Simulation summary

the β-Al₀.₂₅In₀.₂₅Ga₁.₅O₃/β-Al₁.₂₅In₀.₂₅Ga₀.₅O₃ interface, pseudomorphic on β-Al₀.₂₅In₀.₂₅Ga₁.₅O₃(001) was studied in a dielectric-dependent hybrid with spin–orbit coupling (remark: this method failed a lab check: barrier for holes), where its hole barrier from the first layer into the second equals 0.273 eV. Within r2SCAN+rVV10, the I4/mmm In(101)/P3̄m1 Mg₃Sb₂(0001) interface is found to have a shortest distance across of 2.95 Å and an interface dipole of 0.614 eV. ErCo₂B₂ in I4/mmm was studied in the RPA on formation and cohesion (on r2SCAN's orbitals) (remark: from ferromagnetic hcp Co), where its formation energy by the RPA equals -0.53 eV per atom. Within r2SCAN+rVV10, the Fm3̄m Rh(100)/F4̄3m InP(100) interface (remark: this method failed a lab check: work of separation) is found to have a work of separation of 3.68 J/m². Within r2SCAN+rVV10, the F4̄3m GaP(110)/P4̄m2 Si₃Ge(112) [diamond structure (110)] interface is found to have a work of separation of 2.68 J/m², a shortest distance across of 2.28 Å and an interface dipole of -0.107 eV. Within r2SCAN+rVV10, the Fm3̄m Au(111)/Pnma YAlO₃(100) interface (remark: this method failed a lab check: work of separation) is found to have a work of separation of 0.989 J/m². the Pnma CaTiO₃(010)/Pna2₁ CdP₂(100) interface was studied in r2SCAN+rVV10, where its work of separation equals 0.824 J/m², its shortest distance across equals 2.25 Å and its interface dipole equals -0.117 eV. the Fm3̄m RbI(100)/R3̄m Cs₂O(101̄4) interface, fit 3 was studied in r2SCAN+rVV10, where its work of separation equals 0.241 J/m², its shortest distance across equals 2.77 Å and its interface dipole equals 0.746 eV. Within r2SCAN+rVV10, the Fm3̄m AgCl(100)/I4/mmm Sr₃Ti₂O₇(001) interface is found to have a work of separation of 1.08 J/m², a shortest distance across of 2.37 Å and an interface dipole of 2.12 eV. Within r²SCAN, Ti₄W₂O in Fd3̄m is found to have a bulk modulus of 188 GPa. I4₁/a SrWO₄(001) covered by I4₁/a SrMoO₄(001) was studied in r2SCAN+rVV10 with HSE06 band edges, where its valence offset (film less substrate) equals 0.0580 eV and its conduction offset (film less substrate) equals -0.709 eV. Within r²SCAN, the (112) TiIr₅Si surface in P4/mmm is found to have a work function of 5.1 eV. Within r2SCAN+rVV10, a film of Rh(001) on β-YF3-structured YF₃(001) (remark: this method failed a lab check: a work of adhesion's change between two substrates) is found to have a work of separation of 0.810 J/m², a work of adhesion (at most twice the metal's surface energy) of 0.815 J/m² and a contact angle of 137 degrees. Bi(0001) on Ga2O3(010) (β-gallia structure) was studied in r2SCAN+rVV10, where its spacing equals 2.43 Å. Pnma PtGe(011) on P63mc BeO(10-10) was studied in r2SCAN+rVV10, where its shortest distance across equals 2.03 Å and its interface dipole equals 0.762 eV. Within r2SCAN+rVV10, the F4̄3m CdS(110)/Fm3̄m Li₂Se(110) interface is found to have a work of separation of 1.09 J/m², a shortest distance across of 2.44 Å and an interface dipole of 0.749 eV. Within r2SCAN+rVV10 with HSE06 band edges, 1L-HfSSe/1L-Mo₀.₅W₀.₅Te₂ (remark: unreliable, as it has next to no gap) is found to have an electron barrier from the lower sheet into the upper of -1.06 eV. Within r2SCAN+rVV10, Hf₃N₂ in Immm (partner: GaN(10-10)) is found to have a work of adhesion to GaN(10−10) by r2SCAN+rVV10 of 3.60 J/m², a wetting ratio with GaN(10−10) by r2SCAN+rVV10 of 0.74 and an energy of the interface with GaN(10−10) by r2SCAN+rVV10 of 0.90 J/m². Fm3̄m PbS(110) covered by F4̄3m CdSe(110), fit 3 was studied in r2SCAN+rVV10 with HSE06 band edges, where its valence offset (film less substrate) equals -0.741 eV and its conduction offset (film less substrate) equals 0.206 eV. Within r2SCAN+rVV10, the Fm3̄m NdSb(100)/Fm3̄m KCl(100) interface, fit 2 is found to have a shortest distance across of 3.12 Å and an interface dipole of 1.12 eV. Within HSE06, In2BrCl in Amm2 is found to have a computed band gap of 1.3 eV. Within r²SCAN, a C₄₉-TiSi₂ contact on CdSe(101̄0) is found to have an interface energy of 0.550 J/m². a film of Pb(111) on K2NiF4-structured Sr₂TiO₄(001) was studied in r2SCAN+rVV10 with HSE06 band edges, where its electron barrier equals 0.904 eV. the I4/mmm Hf₃Te₂(001)/Fm3̄m NaCl(100) interface was studied in r2SCAN+rVV10 (remark: this method failed a lab check: work of separation), where its work of separation equals 0.220 J/m². Within r2SCAN+rVV10 with HSE06 band edges, P4₂/mmc PtS(112) covered by Fm3̄m NaBr(100), fit 2 is found to have a valence offset (film less substrate) of -2.14 eV and a conduction offset (film less substrate) of 1.63 eV. the Fm3̄m NaCl(100)/F4̄3m AlSb(100) interface was studied in r2SCAN+rVV10, where its work of separation equals 0.244 J/m², its shortest distance across equals 2.46 Å and its interface dipole equals -2.11 eV. Within r2SCAN+rVV10 with HSE06 band edges, F4̄3m InP(110) covered by Pnma SrHfO₃(001) is found to have a valence offset (film less substrate) of -3.19 eV and a conduction offset (film less substrate) of 1.17 eV. Within r2SCAN+rVV10, the Pm3̄m CoAl(111)/Pm3̄m NiAl(111) interface, fit 4 is found to have a work of separation of 6.02 J/m², a shortest distance across of 2.43 Å and a contact potential of 0.245 eV. Within r²SCAN, Zr₆Re₆AlSi₅ in P6̄ is found to have a volume of 16 Å³/atom. inverse spinel magnesium orthostannate in Imma was studied in r²SCAN, where its shear modulus equals 75 GPa and its Young's modulus equals 192 GPa. the Fm3̄m La(100)/P6₃mc BeO(101̄0) interface was studied in r2SCAN+rVV10, where its shortest distance across equals 2.63 Å and its interface dipole equals -0.0663 eV. Within r2SCAN+rVV10 with HSE06 band edges, Fm-3m Pd(110) on P63mc BeO(11-20), fit 3 (remark: this method failed a lab check: a barrier's change between two metals on one substrate) is found to have an electron barrier of 5.36 eV and a hole barrier of 4.23 eV.